Within r²SCAN+rVV10, Bi2MnSnS6 (R3, no. 146) is found to have a magnetic moment per atom of 0.00 μ_B/atom.

Within DFT (r2SCAN), Ba2LaPaO6 (Fm-3m, no. 225) is found to have a magnetic moment per atom of 0.00 μ_B/atom.

Measurements on Fe0.5Ni0.5 (alloy, Fm-3m) find a saturation moment per atom of 1.56 μB (single crystal, 300 K, disordered, volume magnetization). Within DFT (r2SCAN), FeNi (R-3m, no. 166) is found to have a magnetic moment per atom of 1.76 μ_B/atom.

Within DFT (r2SCAN), LiAu6Sn9 (P3m1, no. 156) is found to have a magnetic moment per atom of 0.00 μ_B/atom.